DFT results

LAK on r2SCAN geometries predicts that MgZnO2, Pmc2₁ phase, with 12.5% of Mg replaced by Zr (2.6 × 10^21 cm^-3) (ordered alloy, periodic array of neutral dopants, at the undoped r2SCAN lattice, site symmetry m, no spin-orbit coupling) (remark: not checked against measurements; the host is distorted throughout the cell; another form is close in energy, and other methods may prefer it) has a mean energy of the Zr d level in the conduction band relative to the VBM of 5.95 eV, a lower edge of the Zr d level in the conduction band relative to the VBM of 4.93 eV, a maximum energy of the Zr d band within the conduction band (VBM = 0) of 7.47 eV, an occupancy of the Zr d level in the conduction band of 0.0 % and a weight on the Zr site of the Zr d level in the CB of 52 %.